Simulation summary

Zr5Si3/InGaP2(110) stack by r2SCAN -> interface energy -0.00588 J/m²
Mo3Si on InGaP2(001) by r2SCAN -> interface energy 0.785 J/m²
Tm/InAs(110) stack by r2SCAN -> interface energy -2.94 J/m²
V3Ge on Si(110) by r2SCAN -> interface energy 0.202 J/m²